DFT results

Nitrogen at the oxygen position in rh-diindium trioxide (8.33% N) was studied in DFT-PBEsol, where its total spin moment ms of the cell equals 0.998 μ_B and its maximum atom-resolved spin moment equals 0.501 μ_B.

Within DFT-PBEsol, a neutral O vacancy (next to 1 Mo) in WMoO6 in P4mm (under -1.6% of biaxial strain in the (001) plane, 32-atom cell) (remark: doubtful) is found to have a total spin moment ms of the cell of 0.494 μ_B and a maximum atom-resolved spin moment of 0.167 μ_B.

Copper at the magnesium position in trigonal ordered Mg0.5Cd0.5S0.5Te0.5 in P3m1 (under +1% of biaxial strain in the (0001) plane (on the ordered crystal's own axes), 1 in 9) was studied in HSE03 (remark: doubtful), where its total spin moment ms of the cell equals 1 μ_B.

I substituting for Te (next to 3 Be and 1 Cd) in BeCd2Te3 in P3m1 (1 in 12) was studied in HSEsol (remark: doubtful), where its total spin moment ms of the cell equals 0.500 μ_B and its maximum atom-resolved spin moment equals 0.078 μ_B.

Within DFT (LDA), selenium at the iodine position in tetragonal KCsHI in P4mm (1 in 8) is found to have a total spin moment ms of the cell of 1 μ_B and a maximum atom-resolved spin moment of 0.109 μ_B.

Within DFT-r2SCAN, a neutral K vacancy in KNa2AuO2 in Pnnm (24-atom cell) (remark: doubtful) is found to have a total spin moment ms of the cell of 1 μ_B.

Zinc at the bismuth position in a sheet of BiSbSeTe2 (1 in 4) was studied in DFT-HSE06 (remark: doubtful), where its total spin moment ms of the cell equals 0.500 μ_B and its maximum atom-resolved spin moment equals 0.059 μ_B.

Neutral interstitial nitrogen in monoclinic GeSi2N4 in P21/m (28-atom cell) was studied in DFT-PBE, where its total spin moment ms of the cell equals 1 μ_B and its maximum atom-resolved spin moment equals 0.879 μ_B.

Within DFT-PBEsol, nitrogen at the oxygen position (site 3 of 5) in monoclinic NbVO5 (niobium vanadium oxide) in Cc (10% N) is found to have a total spin moment ms of the cell of 1 μ_B and a maximum atom-resolved spin moment of 0.508 μ_B.

Within mBJ, a neutral antimony vacancy defect (site 4 of 5) in monoclinic Al6Sb5As in Pm (24-atom cell) (remark: doubtful) is found to have a total spin moment ms of the cell of 0.333 μ_B and a maximum atom-resolved spin moment of 0.024 μ_B.

In substituting for Fe in CaMgFeH6 in F-43m (1 in 4) was studied in DFT-r2SCAN (remark: doubtful), where its total spin moment ms of the cell equals 0.927 μ_B and its maximum atom-resolved spin moment equals 0.263 μ_B.

Within r²SCAN+rVV10, iron at the hafnium position in trigonal HfSnS4 (hafnium tin sulfide) in P-3m1 (1 in 4) is found to have a total spin moment ms of the cell of 2 μ_B and a maximum atom-resolved spin moment of 2.163 μ_B.

Within DFT-PBEsol, neutral interstitial nitrogen in trigonal Al6P5N in P31m (36-atom cell) is found to have a total spin moment ms of the cell of 1 μ_B and a maximum atom-resolved spin moment of 0.247 μ_B.

Within r²SCAN+D3(BJ), a neutral lithium vacancy defect in cubic ordered Na0.25Li0.75H in Pm-3m (32-atom cell) (remark: doubtful: the moment doesn't fit the electron count, so bands are partly filled on this k-mesh) is found to have a total spin moment ms of the cell of 0.875 μ_B and a maximum atom-resolved spin moment of 0.065 μ_B.

Cd substituting for Na in NaIO2F2 in Cmcm (1 in 4) was studied in DFT (LDA) (remark: doubtful), where its total spin moment ms of the cell equals 0.333 μ_B and its maximum atom-resolved spin moment equals 0.112 μ_B.

Arsenic at the selenium position (site 1 of 3) in tetragonal ordered CaTe0.5Se0.5 in P4/mmm (1 in 8) was studied in PBE+D3 (remark: doubtful), where its total spin moment ms of the cell equals 0.294 μ_B and its maximum atom-resolved spin moment equals 0.228 μ_B.

Germanium at the aluminum position (site 3 of 3) in triclinic ordered MgGa0.5Al1.5O4 in P1 (1 in 6) was studied in DFT-r2SCAN (remark: doubtful: the moment doesn't fit the electron count, so bands are partly filled on this k-mesh), where its total spin moment ms of the cell equals 0.875 μ_B and its maximum atom-resolved spin moment equals 0.302 μ_B.

Within AM05, zinc at the gallium position (site 1 of 3) in rhombohedral ordered Ga1.5Al0.5O3 in R3 (1 in 12) is found to have a total spin moment ms of the cell of 1 μ_B and a maximum atom-resolved spin moment of 0.098 μ_B.

A neutral nitrogen vacancy defect (next to 3 Al and 1 In) in trigonal In2AlN3 (indium aluminum nitride) in P3m1 (24-atom cell) was studied in DFT-r2SCAN (remark: doubtful: the moment doesn't fit the electron count, so bands are partly filled on this k-mesh), where its total spin moment ms of the cell equals 0.749 μ_B and its maximum atom-resolved spin moment equals 0.035 μ_B.

Within DFT (LDA), tellurium at the bromine position in CsCl-type caesium bromide (1 in 16) is found to have a total spin moment ms of the cell of 1 μ_B and a maximum atom-resolved spin moment of 0.791 μ_B.

Gold at the iridium position (site 1 of 2) in orthorhombic intermetallic Ir3Co5 in Fmm2 (under -3.6% of biaxial strain in the (100) plane ({11-20} on the underlying hexagonal axes), 16.7% Au) was studied in DFT-PBEsol (remark: doubtful), where its total spin moment ms of the cell equals 15.7 μ_B.

Nitrogen at the carbon position (site 2 of 2) in 4H-carborundum (1 in 16) was studied in DFT-PBE (remark: doubtful), where its total spin moment ms of the cell equals 0.187 μ_B and its maximum atom-resolved spin moment equals 0.012 μ_B.

Within DFT-r2SCAN, a neutral gallium vacancy defect in rhombohedral GaAl3As3Bi in R3m (32-atom cell) (remark: doubtful: the moment doesn't fit the electron count, so bands are partly filled on this k-mesh) is found to have a total spin moment ms of the cell of 1.223 μ_B and a maximum atom-resolved spin moment of 0.183 μ_B.

Within DFT-PBEsol, As substituting for S in wurtzite MgS in P63mc (6.25% As) is found to have a total spin moment ms of the cell of 0.999 μ_B and a maximum atom-resolved spin moment of 0.306 μ_B.